Na2AcIrH8 [P-3m1] / r2SCAN with spin–orbit coupling / spin-splitting energy ΔE (VB): 0.00 meV / VB spin-splitting coefficient α: 0.00 eV Å / conduction-band spin splitting: 0.00 meV / conduction-band spin-splitting constant α: 0.00 eV Å
C13H13AgN4O4S [P-1, triclinic] / r2SCAN+rVV10 shifted to the HSE06 gap / n(589 nm) at 30° from the a axis: 1.58 / principal refractive index at 589 nm (axis inclined 33° to c): 2.00 / refractive index at 589 nm in a direction 60° from the b axis: 2.10
K5Sb2As2 [C2/m, monoclinic] / r2SCAN+rVV10 / shortest Sb–As bond length: 2.60 Å / shortest K–As bond length: 3.40 Å
ZrCuNaSe2S [Cmcm, orthorhombic] / r²SCAN / average volume of sodium atoms by Bader partitioning: 10.0 Å³ / average volume of copper atoms by Bader partitioning: 13.0 Å³ / average volume of zirconium atoms by Bader partitioning: 13.1 Å³ / average volume of selenium atoms by Bader partitioning: 32.1 Å³ / average volume of sulfur atoms by Bader partitioning: 26.1 Å³